Simulation summary

r2SCAN-D4//ωB97X-D3(BJ) run on gaseous Co(tBu-dad)⁻, quintet, anion of: (1,4-di-tert-butyl-1,4-diazabutadiene)cobalt (remark: the triplet is spin-contaminated, so the true gap may differ much; a ground state's spin is unsure) finished: spin-state splitting E_triplet − E_quintet (no ZPE) = 0.29 eV
ωB97M-V//ωB97X-D3(BJ) run on gaseous Mo(PMe3)2, name: bis(trimethylphosphine)molybdenum finished: spin-state splitting E_triplet − E_quintet (no ZPE) = 0.59 eV
B2GP-PLYP-D3(BJ)//ωB97X-D3(BJ) run on gaseous WCl2, name: tungsten dichloride (remark: a ground state's spin is unsure) finished: spin-state splitting E_triplet − E_quintet (no ZPE) = 0.14 eV
PBE0-D3(BJ)//ωB97X-D3(BJ) run on gaseous FeCl(CO)3⁺, quintet, cation of: tricarbonylchloroiron finished: spin-state splitting E_triplet − E_quintet (no ZPE) = 0.39 eV
B2GP-PLYP-D3(BJ)//ωB97X-D3(BJ) run on gaseous OsI3⁻, quintet, anion of: osmium triiodide finished: spin-state splitting E_triplet − E_quintet (no ZPE) = 0.42 eV
B2GP-PLYP-D3(BJ)//ωB97X-D3(BJ) run on gaseous NiOF⁺, quintet, cation of: fluorooxonickel (remark: the triplet is spin-contaminated, so the true gap may differ much; a ground state's spin is unsure) finished: spin-state splitting E_triplet − E_quintet (no ZPE) = 0.65 eV
r2SCAN-D4//ωB97X-D3(BJ) run on gaseous V(NEtMe)2⁻, quintet, anion of: bis(ethylmethylamido)vanadium (remark: the triplet is spin-contaminated, so the true gap may differ much) finished: spin-state splitting E_triplet − E_quintet (no ZPE) = 0.42 eV
PBE0-D3(BJ)//ωB97X-D3(BJ) run on gaseous FeBr2(CO)2, name: dibromodicarbonyliron finished: spin-state splitting E_triplet − E_quintet (no ZPE) = 0.37 eV
B2GP-PLYP-D3(BJ)//ωB97X-D3(BJ) run on gaseous TaI, name: tantalum monoiodide (remark: a ground state's spin is unsure) finished: spin-state splitting E_triplet − E_quintet (no ZPE) = 0.01 eV
PBE0-D3(BJ)//ωB97X-D3(BJ) run on gaseous MoMe(CO)⁻, quintet, anion of: carbonyl(methyl)molybdenum (remark: a ground state's spin is unsure) finished: spin-state splitting E_triplet − E_quintet (no ZPE) = 0.10 eV
B2GP-PLYP-D3(BJ)//ωB97X-D3(BJ) run on gaseous MoCl2(OH)⁻, quintet, anion of: dichloro(hydroxo)molybdenum finished: spin-state splitting E_triplet − E_quintet (no ZPE) = 0.46 eV
r2SCAN-D4//ωB97X-D3(BJ) run on gaseous CoI2⁺, quintet, cation of: cobalt diiodide (remark: the triplet is spin-contaminated, so the true gap may differ much; a ground state's spin is unsure) finished: spin-state splitting E_triplet − E_quintet (no ZPE) = 0.55 eV